Simulation summary

clean Co(0001), ordered monolayer of the alcohol C12H26O (R-OH → RO* + ½ H2, R = dodecyl) | optB88-vdW on rev-vdW-DF2 geometries (remark: not checked against measurements; a small difference, which magnifies errors) | energy change per molecule added on taking the packing density from 3.81 to 4.76 per nm² (negative if energy is released) -2.4 eV | energy change per molecule added on taking the packing density from 4.76 to 5.44 per nm² (negative if energy is released) -1.1 eV
clean Ir(111), ordered monolayer of the alkyne C12H5F17 (R-C≡CH → RCC* + ½ H2, R = 1H,1H,2H,2H-perfluorodecyl) | rev-vdW-DF2 (remark: not checked against measurements; a thicker slab probably binds a little more strongly; a small difference, which magnifies errors) | energy change per molecule added on taking the packing density from 2.24 to 2.62 per nm² (negative if energy is released) -3.1 eV | energy change per molecule added on taking the packing density from 2.62 to 3.14 per nm² (negative if energy is released) -2.3 eV
bare tetragonal SrTiO3(001), SrO-ended, ordered monolayer of the alcohol C18H38O (R-OH → RO* + H*, R = octadecyl, H* on a surface anion) | optB88-vdW on rev-vdW-DF2 geometries (remark: not checked against measurements; a small difference, which magnifies errors) | energy change per molecule added on taking the packing density from 3.30 to 4.95 per nm² (negative if energy is released) -3.3 eV
bare θ-TaN(0001), ending in Ta, ordered monolayer of the carboxylic acid C19H38O2 (R-COOH → RCOO* + ½ H2, R = octadecyl) | optB88-vdW on rev-vdW-DF2 geometries (remark: not checked against measurements; the uncoated surface has a lower, rebuilt form; a small difference, which magnifies errors; at one density or more, a carboxylate has bent over, and binds through its carbon too; at one density or more, a packing with broken molecules is lower, so the layer may not last) | energy change per molecule added on taking the packing density from 3.84 to 4.48 per nm² (negative if energy is released) -4.8 eV